Simulation summary

1. LiPbCl3 (R3c, No. 161), anion: Cl: r²SCAN+rVV10 energy of hydrolysis to HCl 0.60 eV per H₂O